Calculated properties

Compound & System & Theory & Remark & Result \\
\hline
a-Ta$_2$O$_5$ with an OH site density of 4.7 sites/nm² & reaction MoCl5 → MoCl4* + Cl* at a full inhibitor layer of butanethiol (bound by BuSH + OH* → C4H9S* + H2O; 3.1 per nm²), cell footprint 1.27 nm² & r2SCAN+rVV10 & an unconfirmed saddle; one patch of a glass that a learned potential made; the slab has a lower form & Bader charge of the reacting Ta atom at the transition state 2.95 e; Bader charge of the reacting O atom at the transition state -1.24 e; Bader charge of the reacting Mo atom at the transition state 1.80 e; Bader charge of the reacting Cl atom at the transition state -0.65 e \\
bare W(110) & reaction TaCl5 → TaCl4* + Cl* at a full inhibitor layer of butanethiol (bound by BuSH → C4H9* + S* + ½ H2; 2.7 per nm²), less one molecule per cell,, 1.48 nm² cell & r2SCAN+rVV10 & an unconfirmed saddle; the inhibitors move aside, over an unknown barrier & Bader charge of the reacting Ta atom at the transition state 1.55 e; Bader charge of the reacting Cl atom at the transition state -0.61 e \\